Computed values

crystal & space group & system & method & result \\
\hline
TiZr2Se3Te3 & P3m1 & - & HSE06 hybrid DFT & density of states within about 0.2 eV of the Fermi energy 0.211 states/eV per atom \\
TaMoRuCo4Rh & Amm2 & +1.5% uniaxial strain along [100] & DFT (PBEsol) & density of states within about 0.2 eV of the Fermi energy 0.811 states/eV per atom; elastic strain energy 3.918 meV per atom; uniaxial stress σ (positive in tension) 6.749 GPa \\
MnCu$_{5}$P & P4/mmm & - & r2SCAN meta-GGA & density of states within about 0.2 eV of the Fermi energy 0.380 states/eV per atom; spin polarization around the Fermi energy -11.06 %; maximum local spin moment 4.071 μB \\
Mn$_{5}$Pt & P$\bar{6}$2m & - & TPSS & density of states within about 0.2 eV of the Fermi energy 1.262 states/eV per atom \\
La$_{2}$TiZnSb$_{2}$O$_{2}$ & P$\bar{4}$m2 & - & GAM & density of states within about 0.2 eV of the Fermi energy 0.751 states/eV per atom \\
ordered In$_{1.5}$Al$_{0.5}$NAs & Pmm2 & on the lattice of In3AlN2P2 & HSE06 hybrid DFT & density of states within about 0.2 eV of the Fermi energy 0.085 states/eV per atom \\
TiSe2 & R-3m & at 2 GPa & rev-vdW-DF2 & density of states within about 0.2 eV of the Fermi energy 0.343 states/eV per atom; ⟨v$_{F}$⟩ 4.024 10⁵ m/s \\
TiIr$_{2}$ & Cmcm & - & HSE06 hybrid DFT & density of states within about 0.2 eV of the Fermi energy 0.723 states/eV per atom \\
LaCuAg$_{3}$Si$_{2}$ & Amm2 & -3% biaxial strain in the (001) plane & vdW-DF2 & density of states within about 0.2 eV of the Fermi energy 0.326 states/eV per atom \\
B2 VRu & Pm$\bar{3}$m & - & DFT (PBEsol) & density of states within about 0.2 eV of the Fermi energy 1.609 states/eV per atom; ⟨v$_{F}$⟩ 3.088 10⁵ m/s; G$_{Hill}$ 84.91 GPa; Hill-averaged Young's modulus 231.0 GPa; single-crystal elastic constant C11 355.1 GPa; single-crystal elastic constant C12 236.0 GPa \\
Ca$_{2}$Au$_{3}$P & R$\bar{3}$m & on the lattice of Ca2Rh3P & MS0 & density of states within about 0.2 eV of the Fermi energy 0.322 states/eV per atom \\
ordered Sn$_{0.875}$Si$_{0.125}$ & Cm & - & r²SCAN-L & density of states within about 0.2 eV of the Fermi energy 0.046 states/eV per atom \\